First-principles data

- CeTiGe (100) (P4/nmm, No. 129), slab thickness = 4.0 Å: GAM calculated VBM–CBM gap 0.00 eV; vs observed: bulk CeTiGe (tetragonal, P4/nmm): band gap 0 eV (a metal, no gap)
- In$_{2}$Al$_{3}$P$_{3}$As$_{2}$ (010) (Cm, No. 8), slab thickness = 4.0 Å: DFT-HSE06 calculated VBM–CBM gap 2.65 eV
- KBaHgBi (F$\bar{4}$3m, No. 216): DD-r²SCANH (remark: doubtful: the k-points may have missed a band edge, or a crossing of bands) calculated VBM–CBM gap 1.31 eV
- PtPd2Ge4 (R-3m), (11-20) surface, 3.9 Å film: DFT-PBEsol calculated VBM–CBM gap 0.00 eV
- Bi$_{5}$SbS$_{2}$Te$_{7}$ (Cm, No. 8), 2D sheet, 1-layer: rVV10 calculated VBM–CBM gap 0.88 eV
- HfTa$_{4}$Ir$_{5}$ (110) (P4/mmm, No. 123), slab thickness = 4.1 Å: DFT-HSE06 calculated VBM–CBM gap 0.00 eV
- Hg$_{3}$PbTe$_{4}$ (Pm$\bar{3}$m, No. 221): DFT-HSE06 calculated VBM–CBM gap 0.00 eV
- CaYS$_{2}$ (110) (P4/mmm, No. 123), slab thickness = 5.5 Å: DFT-r2SCAN calculated VBM–CBM gap 0.00 eV
- K$_{4}$Pd$_{2}$Te$_{3}$Se (Cm, No. 8): r²SCANh calculated VBM–CBM gap 1.64 eV
- MnNi$_{3}$TeSe$_{3}$ (R3m, No. 160): optB86b-vdW calculated VBM–CBM gap 0.00 eV
- ZnP2 (Pna21): BEEF-vdW calculated VBM–CBM gap 1.55 eV; vs observed: ZnP2 (β, monoclinic): band gap 1.6 eV (single crystal, exciton series limit, exciton absorption series)
- ordered Al$_{0.5}$Ga$_{0.5}$N (11$\bar{2}$0) (P3m1, No. 156), slab thickness = 4.7 Å: WC calculated VBM–CBM gap 1.60 eV